Calculated properties

Calculations on BiSrLi(101) surface in Pnma (Li-terminated, with Bi beneath) with r2SCAN+rVV10 yield a Δz of surface Li (positive away from the slab center) of -0.08 angstrom.